Computed values

Ru3Fe3La2CaSi6(001) [I-4m2, #119] | DFT (r2SCAN) | electron work function: 2.04 eV
La3GdO [Pm-3m], (111) surface | r²SCAN+rVV10 | electron work function: 3.33 eV
iron monosilicide(010) [P21/c, #14] | DFT (r2SCAN) | electron work function: 4.55 eV
W4TiSi3(100) [I4/mcm, #140] | DFT (r2SCAN) | electron work function: 4.08 eV
PdSi2P3(010) [Imm2, #44] | DFT (r2SCAN) | electron work function: 5.65 eV
LaCoNiIr3 [P-6m2], (11-22) surface | DFT (r2SCAN) | electron work function: 4.19 eV
BiBa2(001) [I4/mmm, #139] | r²SCAN+rVV10 | electron work function: 1.74 eV
1T-iron ditelluride(0001) | r²SCAN+rVV10 | electron work function: 4.83 eV